Computed values

## Mg₂NbN₃ [C2/c]
r²SCAN results
minimum Nb–N interatomic distance: 1.91 Å
minimum Mg–N interatomic distance: 2.10 Å

## Rb₂KYF₆ [P2₁/c], hole transport
r2SCAN+SOC results
remark: The holes are so heavy that they may hop rather than move in bands, which the calculation assumes
thermoelectric power (TEP) at 600 K with doping of 1e+18 per cubic centimetre: 919 μV/K
thermoelectric power (TEP) at 600 K with doping of 1e+19 per cubic centimetre: 721 μV/K
thermoelectric power (TEP) at 600 K with doping of 1e+20 per cubic centimetre: 523 μV/K
thermoelectric power (TEP) at 600 K with doping of 1e+21 per cubic centimetre: 326 μV/K

## TaNbO₂N₂ [C2/m], at a temperature of 300 K
r²SCAN results
κ_L along a: 6.3 W/m·K
lattice contribution to the b-axis thermal conductivity: 12 W/m·K
κ_L along c: 6.0 W/m·K

## alpha-hafnium tungstate, electron transport
HSE06+SOC results
maximum power factor per unit relaxation time (PF/τ) at 300 K: 11 ×10¹⁰ W/(m K² s)
maximum power factor per unit relaxation time (PF/τ) at 600 K: 12 ×10¹⁰ W/(m K² s)
maximum power factor per unit relaxation time (PF/τ) at 900 K: 11 ×10¹⁰ W/(m K² s)

## Ba₄As₂Te [I4₁/amd]
r2SCAN+rVV10 results
remark: has imaginary modes; without LO-TO splitting
highest Γ-point phonon frequency: 162 cm⁻¹

## PdIn₆Ga₂O₈ [Fm3̄m], at a temperature of 300 K
r²SCAN results
median phonon MFP for thermal transport: 100 nm
v_median of heat-carrying phonons: 3.1 km/s
median heat-carrier lifetime: 34 ps

## Sr₂Ca₂BiSbO [I4mm]
r2SCAN and r2SCAN+rVV10 results
maximum polar-mode LO frequency ω_LO: 338 cm⁻¹

## Na₂AuAs [Cmcm], electron transport
r2SCAN+SOC results
remark: The undoped crystal's own electrons and holes change the coefficient by 10 μV/K or more up to 10¹⁸ per cm³ at 600 K and up to 10¹⁹ at 900 K, and the second set's often at heavier doping and lower temperature too. Those values hang on the gap, and on giving electrons and holes the same relaxation time. r2SCAN usually makes a gap too narrow. HSE06 gives these bands a gap of 0.69 eV
thermoelectric power (TEP) at 900 K with doping of 1e+18 per cubic centimetre: -127 μV/K
thermoelectric power (TEP) at 900 K with doping of 1e+19 per cubic centimetre: -244 μV/K
thermoelectric power (TEP) at 900 K with doping of 1e+20 per cubic centimetre: -173 μV/K

## barium selenite [Pnma]
r²SCAN results
remark: without LO-TO splitting
highest Γ-point phonon frequency: 810 cm⁻¹

## KTlCl₄ [I4₁/a], electron transport
r2SCAN+SOC results
thermoelectric power (TEP) at 300 K with doping of 1e+18 per cubic centimetre: -449 μV/K
thermoelectric power (TEP) at 300 K with doping of 1e+19 per cubic centimetre: -256 μV/K
thermoelectric power (TEP) at 300 K with doping of 1e+20 per cubic centimetre: -95 μV/K
thermoelectric power (TEP) at 300 K with doping of 1e+21 per cubic centimetre: -45 μV/K

## LuBiO3 [Pnma], at 600 K
r²SCAN results
κ_ph: 2.5 W/m·K
lattice contribution to thermal conductivity in the isotopically pure limit: 2.5 W/m·K
phonon thermal conductivity κ_ph in grains of size 100 nm: 2.1 W/m·K
lattice contribution to the thermal diffusivity: 0.92 mm²/s
isochoric heat capacity Cv: 2.75 MJ/(m³ K)
heat-capacity-weighted anharmonic linewidth (% of frequency): 5.8

## LaMg₇Zn₅ [Imm2]
r²SCAN results
ħω_p,a: 5.8 eV
Drude plasma frequency along b: 3.7 eV
c-axis plasma frequency: 3.7 eV

## YAgTe2 [P3m1]
r2SCAN+rVV10 results
remark: without LO-TO splitting
highest Γ-point phonon frequency: 177 cm⁻¹

## YAgSeS [P2₁]
r2SCAN+SOC results
Seebeck coefficient S of the undoped material in its most conductive direction at 900 K: -330 μV/K
undoped Seebeck coefficient along the second-best conducting direction at 900 K: 120 μV/K
900 K undoped thermopower along the axis of third-highest σ: -65 μV/K

## BeSnAsP [Cc], electron transport
HSE06+SOC results
peak τ-scaled power factor σS²/τ at 300 K under the constraint abs(S) ≥ 100 μV K⁻¹: 7.8 ×10¹⁰ W/(m K² s)
peak τ-scaled power factor σS²/τ at 600 K under the constraint abs(S) ≥ 100 μV K⁻¹: 26 ×10¹⁰ W/(m K² s)

## Rb2CdP2O7 [P21/c]
r²SCAN results
maximum polar-mode LO frequency ω_LO: 1212 cm⁻¹

## Mg₂Mn₃O₈ [C2/m], at a temperature of 300 K
r2SCAN+U results
median group speed of heat-carrying modes in the direction of poorest heat conduction: 4.2 km/s
median phonon lifetime (heat-carrying modes, minimum-κ direction): 10 ps

## silver aluminum selenide [P4̄m2], hole transport
r2SCAN+SOC results
thermoelectric power (TEP) at 600 K with doping of 1e+18 per cubic centimetre: 732 μV/K
thermoelectric power (TEP) at 600 K with doping of 1e+19 per cubic centimetre: 534 μV/K
thermoelectric power (TEP) at 600 K with doping of 1e+20 per cubic centimetre: 342 μV/K
thermoelectric power (TEP) at 600 K with doping of 1e+21 per cubic centimetre: 170 μV/K

## Rb6OBr4 [R-3c]
r2SCAN+rVV10 and r2SCAN results
wavenumber of the most intense Raman band: 120 cm⁻¹
percent of the area under the Raman spectrum due to the strongest band: 69
absolute Raman efficiency of the dominant peak: 64 ×10⁻⁹ per cm per sr
total Raman efficiency S_tot: 93 ×10⁻⁹ per cm per sr
directionally averaged high-frequency permittivity: 2.61

## BaSr₂CaSe₄ [P2/m], at a temperature of 300 K
r2SCAN+rVV10 results
phonon frequency below which 50% of the heat is carried for a grain size of 100 nm: 63 cm⁻¹
phonon frequency below which 90% of the heat is carried for a grain size of 100 nm: 113 cm⁻¹

## Mg₃VO₄ [P2/c], at a temperature of 300 K
r2SCAN+U results
median phonon MFP for thermal transport: 44 nm
v_median of heat-carrying phonons: 5.1 km/s
median heat-carrier lifetime: 8.4 ps

## Sr₇CaPt₂O₁₂ [R32], at a temperature of 300 K
r²SCAN results
grain-interior phonon thermal conductivity parallel to a at 100 nm grain size: 2.7 W/m·K
intragranular κ_lat along the b axis (grain size 100 nm): 2.7 W/m·K
κ_L ∥ c (within one 100 nm grain): 3.4 W/m·K

## SrAlGeF [P4/nmm], electron transport
r2SCAN+SOC results
remark: The undoped crystal's own electrons and holes change the coefficient by 10 μV/K or more up to 10²⁰ per cm³ at 300 K, up to 10²⁰ at 600 K and up to 10²⁰ at 900 K, and the second set's often at heavier doping and lower temperature too. Those values, of which some even have their sign reversed, hang on the overlap, and on giving electrons and holes the same relaxation time. r2SCAN can close a real gap. HSE06 gives these bands no gap
maximum power factor per unit relaxation time (PF/τ) at 300 K: 5.5 ×10¹⁰ W/(m K² s)
maximum power factor per unit relaxation time (PF/τ) at 600 K: 19 ×10¹⁰ W/(m K² s)
maximum power factor per unit relaxation time (PF/τ) at 900 K: 35 ×10¹⁰ W/(m K² s)

## Zr₆PtSb₂ [P6̄2m]
r²SCAN results
total e–ph coupling constant: 0.41
percentage of the electron-phonon coupling constant λ from the three lowest branches: 29 %
critical temperature for superconductivity: 0.31 K
T_c^aniso: 0.36 K
critical temperature T_c estimated with McMillan's equation: 0.35 K
superconducting transition temperature from the Allen–Dynes formula: 0.36 K

## aluminum selenide [Imm2], at a temperature of 600 K
r2SCAN+rVV10 results
phonon frequency below which 50% of the heat is carried for a grain size of 100 nm: 66 cm⁻¹
phonon frequency below which 90% of the heat is carried for a grain size of 100 nm: 128 cm⁻¹

## Ag₂CdZn₃Ga₂S₈ [P1], at a temperature of 300 K
r²SCAN results
κ_ph: 3.1 W/m·K
lattice contribution to thermal conductivity in the isotopically pure limit: 3.1 W/m·K
phonon thermal conductivity κ_ph in grains of size 100 nm: 1.5 W/m·K
lattice contribution to the thermal diffusivity: 1.7 mm²/s
isochoric heat capacity Cv: 1.78 MJ/(m³ K)
heat-capacity-weighted anharmonic linewidth (% of frequency): 1.9

## KAg₂AsO₄ [I4̄2m]
r²SCAN results
maximum electronic contribution to the Pockels coefficient: 2.18 pm/V

## Na5PuO6 [C2/m]
r²SCAN results
Na RMS displacement per axis at 298 K: 0.123 Å
Pu RMS displacement per axis at 298 K: 0.067 Å
O RMS displacement per axis at 298 K: 0.090 Å

## GaAl₃Sb₄ [P4̄3m], electron transport
PBEsol on HSE06 bands+SOC results
charge-carrier drift mobility μ at a temperature of 300 K: 4500 cm2/V·s
weighted mobility μ_w at 300 K: 230 cm2/V·s
diffusivity D (T = 300 K): 120 cm²/s
momentum relaxation time at 300 K: 380 fs
acoustic-phonon resistivity share ρ_ac/ρ to the nearest 5%: 5
conductivity mass (300 K): 0.15 mₑ

## ZnTiSiO₅ [Cc]
r²SCAN results
remark: signs depend on the cell's orientation
piezoelectric matrix element e11 (stress-charge form): -1.05 C/m²
piezoelectric matrix element e12 (stress-charge form): -0.33 C/m²
piezoelectric matrix element e13 (stress-charge form): 0.62 C/m²
piezoelectric matrix element e15 (stress-charge form): -1.11 C/m²
piezoelectric matrix element e24 (stress-charge form): -0.03 C/m²
piezoelectric matrix element e26 (stress-charge form): -0.08 C/m²

## zinc-blende ZnSe [F4̄3m]
r²SCAN results
mean phonon frequency ⟨ω⟩ for Zn atoms: 146 cm⁻¹
mean phonon frequency ⟨ω⟩ for Se atoms: 162 cm⁻¹

## Ta₃Sb(PO₄)₆ [R3]
r²SCAN results
rms thermal displacement of O atoms parallel to c at 298 K: 0.125 Å
rms thermal displacement of O atoms normal to the c axis at 298 K: 0.120 Å